Compound & Space group & expt. & Theory & ν of the strongest IR band [cm-1] & Intensity of the strongest infrared line [km/mol] & Total infrared absorption intensity [km/mol] & Highest LO frequency of the IR-active modes [cm-1] \\
\hline
Ba2Nd2Fe4O11 & Cmmm & - & r2SCAN+U and HSE06 & 305 & 2673 & 18813 & 736 \\
Ba2Mn2OSe2F2 & I4/mmm & - & r2SCAN and HSE06 & 358 & 1467 & 3882 & 431 \\
chalcopyrite zinc germanium diphosphide & I$\bar{4}$2d, #122 & - & r²SCAN & 376 & 259 & 945 & 401 \\
Sr2MgP2 & Ibam & - & r2SCAN+rVV10 and r2SCAN & 285 & 587 & 2575 & 369 \\
F$_{6}$NiPd & R$\bar{3}$, #148 & - & r2SCAN+U and HSE06 & 577 & 999 & 1920 & 652 \\
SiOF2 & Pnna & - & r2SCAN+rVV10 and r2SCAN & 1058 & 534 & 1522 & 1178 \\
51R-carborundum & - & SiC (phase not stated): zone-centre LO phonon 29.15 THz, or 972.3 cm⁻¹ & r²SCAN & 801 & 1613 & 2592 & 978 \\
BiO$_{6}$Sr$_{2}$V & Cmc2$_{1}$, #36 & - & r²SCAN & 804 & 1154 & 6657 & 875 \\
AgAl(SO4)2 & C2/m & - & r²SCAN & 1051 & 2086 & 8410 & 1303 \\
CoO$_{3}$Rb$_{2}$ & Cmce, #64 & - & r2SCAN+U and HSE06 & 619 & 891 & 2491 & 745 \\
BaBi$_{2}$F$_{12}$ & P1, #1 & - & r2SCAN+rVV10 and r2SCAN & 519 & 282 & 2417 & 613 \\
SnSr$_{2}$ & Pnma, #62 & - & r²SCAN & 87 & 149 & 616 & 148 \\
MoO$_{6}$TaV$_{2}$ & R3, #146 & - & r2SCAN+U and HSE06 & 485 & 2205 & 9001 & 727 \\
ZnVO3 & P-1 & - & r2SCAN+U and HSE06 & 555 & 728 & 5140 & 856 \\
NaSe$_{2}$Tb & R$\bar{3}$m, #166 & - & r2SCAN+rVV10 and r2SCAN & 147 & 522 & 908 & 224 \\
benitoite-type BaO$_{9}$Si$_{4}$ & - & - & r²SCAN & 998 & 2399 & 11383 & 1139 \\